{"formula": "beta-gallium oxide", "case": "In replacing Ga adjacent to Li replacing Ga, charge -1, spin 1/2, on the Ga site with 4 O at a mean 1.84 Å and the Ga site with 6 O at a mean 2.00 Å, about C1 symmetry, nucleus: O with 2 Ga at 1.78 to 1.84 Å and 1 Li at 1.83 Å, 2.77 Å from the atom with the most spin", "xc": "PBEsol on HSE06 geometries", "isotropic ¹⁷O hyperfine coupling a [MHz]": -10.2, "axial ¹⁷O hyperfine coupling b (A∥ = a + 2b) [MHz]": -25.2, "quadrupole coupling eQVzz/h of ¹⁷O [MHz]": -4.39, "net spin on the atom (in its Voronoi cell) [electrons]": 0.166}
{"formula": "alpha-quartz SiO2", "sg": "P3221", "case": "C on Si's site next to Zr on Si's site, charge -1, spin 1/2, about C1 symmetry, nucleus: O with 2 Si at 1.60 Å, 2.72 Å from the atom with the most spin", "xc": "hybrid DFT (HSE06)", "remark": "a lower, rearranged state exists", "isotropic ¹⁷O hyperfine coupling a [MHz]": -7.58, "axial ¹⁷O hyperfine coupling b (A∥ = a + 2b) [MHz]": -2.37, "quadrupole coupling eQVzz/h of ¹⁷O [MHz]": -5.32, "field-gradient asymmetry η": 0.26, "net spin on the atom (in its Voronoi cell) [electrons]": 0.022, "net s spin on the atom (in its PAW sphere) [electrons]": 0.001}
{"formula": "HfSiO4", "sg": "I41/amd", "case": "Al on Si's site next to interstitial H, charge -1, spin 1/2, about C1 symmetry, nucleus: O with 1 Si at 1.64 Å and 2 Hf at 2.10 to 2.32 Å, 1.92 Å from the atom with the most spin", "xc": "hybrid DFT (HSE06)", "remark": "this charge is never the stable one", "isotropic ¹⁷O hyperfine coupling a [MHz]": -57.2, "axial ¹⁷O hyperfine coupling b (A∥ = a + 2b) [MHz]": -20.7, "quadrupole coupling eQVzz/h of ¹⁷O [MHz]": -2.74, "field-gradient asymmetry η": 0.54, "net spin on the atom (in its Voronoi cell) [electrons]": 0.116, "net s spin on the atom (in its PAW sphere) [electrons]": 0.007}
{"formula": "rutile titanium dioxide", "case": "Mg replacing Ti adjacent to H in an interstitial position, charge 0, spin 1/2, about C1 symmetry, nucleus: O with 3 Ti at 1.93 to 1.98 Å, 2.69 Å from the atom with the most spin", "xc": "r2SCAN on HSE06 geometries", "remark": "this charge is never the stable one; in a test radical the isotropic part was over 25% off the all-electron value", "isotropic ¹⁷O hyperfine coupling a [MHz]": -5.46, "axial ¹⁷O hyperfine coupling b (A∥ = a + 2b) [MHz]": -5.27}
{"formula": "rutile germanium dioxide", "sg": "P4₂/mnm, tetragonal", "case": "Ru replacing Ge, charge +1, spin 3/2, about D2h symmetry, nucleus: O with 3 Ge at 1.88 to 1.91 Å, 3.92 Å from the atom with the most spin, mean of 8 alike", "xc": "PBEsol on HSE06 geometries", "remark": "not a gapped ground state in this method", "isotropic ¹⁷O hyperfine coupling a [MHz]": -0.58, "axial ¹⁷O hyperfine coupling b (A∥ = a + 2b) [MHz]": -0.46, "quadrupole coupling eQVzz/h of ¹⁷O [MHz]": 7.75, "net spin on the atom (in its Voronoi cell) [electrons]": 0.006}
{"formula": "ferroelectric orthorhombic hafnium oxide", "case": "C replacing O adjacent to Ti replacing Hf, charge -1, spin 1/2, on the O site with 3 Hf at a mean 2.10 Å, about C1 symmetry, nucleus: O with 3 Hf at 2.04 to 2.14 Å, 2.73 Å from the atom with the most spin", "xc": "r2SCAN on HSE06 geometries", "remark": "this charge is never the stable one; the electron may be partly the host's own; in a test radical the isotropic part was over 25% off the all-electron value", "isotropic ¹⁷O hyperfine coupling a [MHz]": -19.4, "axial ¹⁷O hyperfine coupling b (A∥ = a + 2b) [MHz]": -6.46}
{"formula": "sapphire (alumina)", "case": "Y replacing Al adjacent to an O vacancy, charge -1, spin 1/2, about C1 symmetry, nucleus: O with 3 Al at 1.80 to 1.92 Å and 1 Y at 2.27 Å, 2.27 Å from the atom with the most spin", "xc": "PBEsol on HSE06 geometries", "isotropic ¹⁷O hyperfine coupling a [MHz]": -18.2, "axial ¹⁷O hyperfine coupling b (A∥ = a + 2b) [MHz]": -4.70, "quadrupole coupling eQVzz/h of ¹⁷O [MHz]": 2.73, "net spin on the atom (in its Voronoi cell) [electrons]": 0.042}
{"formula": "tetragonal SrTiO3", "sg": "I4/mcm", "case": "Na on Sr's site next to Sc on Ti's site, charge -1, spin 1/2, about C1 symmetry, nucleus: O with 2 Ti at 1.92 to 2.01 Å and 2 Sr at 2.65 to 2.71 Å, 2.7 Å from the atom with the most spin", "xc": "PBEsol on HSE06 geometries", "remark": "this charge is never the stable one; some of the distortion may be the host's own", "isotropic ¹⁷O hyperfine coupling a [MHz]": -3.13, "axial ¹⁷O hyperfine coupling b (A∥ = a + 2b) [MHz]": -8.71, "quadrupole coupling eQVzz/h of ¹⁷O [MHz]": -1.27, "net spin on the atom (in its Voronoi cell) [electrons]": 0.055}
{"formula": "magnesium oxide", "sg": "Fm3̄m, cubic", "case": "Li replacing Mg adjacent to N replacing O, charge +1, spin 1/2, about C1 symmetry, nucleus: O with 6 Mg at 2.09 to 2.16 Å, 2.77 Å from the atom with the most spin", "xc": "PBEsol on HSE06 geometries", "remark": "this charge is never the stable one", "isotropic ¹⁷O hyperfine coupling a [MHz]": -1.14, "axial ¹⁷O hyperfine coupling b (A∥ = a + 2b) [MHz]": -4.35, "net spin on the atom (in its Voronoi cell) [electrons]": 0.026}
{"formula": "monoclinic zirconia", "sg": "P2₁/c, monoclinic", "case": "Ag replacing Zr, charge 0, spin 1/2, about C1 symmetry, nucleus: O with 3 Zr at 2.08 to 2.18 Å and 1 O at 2.36 Å, 2.36 Å from the atom with the most spin", "xc": "r2SCAN on HSE06 geometries", "remark": "a lower, rearranged state exists; in a test radical the isotropic part was over 25% off the all-electron value", "isotropic ¹⁷O hyperfine coupling a [MHz]": -44.1, "axial ¹⁷O hyperfine coupling b (A∥ = a + 2b) [MHz]": -33.0}
{"formula": "HZO", "sg": "Pc, monoclinic", "case": "Y replacing Hf adjacent to H in an interstitial position, polar orthorhombic phase, Hf and Zr in alternate (001) planes, charge -1, spin 1/2, about C1 symmetry, nucleus: O with 1 Hf at 2.10 Å, 2 Zr at 2.13 to 2.20 Å and 1 Y at 2.38 Å, 2.2 Å from the atom with the most spin", "xc": "hybrid DFT (HSE06)", "remark": "this charge is never the stable one", "isotropic ¹⁷O hyperfine coupling a [MHz]": -8.92, "axial ¹⁷O hyperfine coupling b (A∥ = a + 2b) [MHz]": -5.65, "quadrupole coupling eQVzz/h of ¹⁷O [MHz]": 1.76, "field-gradient asymmetry η": 0.71, "net spin on the atom (in its Voronoi cell) [electrons]": 0.052, "net s spin on the atom (in its PAW sphere) [electrons]": 0.001}
{"formula": "rutile tin dioxide", "sg": "P4₂/mnm, tetragonal", "case": "N replacing O adjacent to N replacing O, charge +2, spin 1, about C1 symmetry, nucleus: O with 3 Sn at 2.06 Å, 3.61 Å from the atom with the most spin", "xc": "DD-PBE0 on HSE06 geometries", "isotropic ¹⁷O hyperfine coupling a [MHz]": -6.46, "axial ¹⁷O hyperfine coupling b (A∥ = a + 2b) [MHz]": -2.47, "quadrupole coupling eQVzz/h of ¹⁷O [MHz]": 6.60, "net spin on the atom (in its Voronoi cell) [electrons]": 0.031}